Computed values

## cubic GaAs in F4̄3m, γ-line for a rigid shift of 1/6[112̄] on the (111) plane, glide set, p = 2×10²⁰ cm⁻³
PBEsol on r2SCAN geometries results
remark: not checked against measurements
unstable stacking energy, atoms relaxed only perpendicular to the fault plane: 1226 mJ/m²
generalised stacking fault energy at complete slip, with relaxation restricted to the normal direction: 47.5 mJ/m²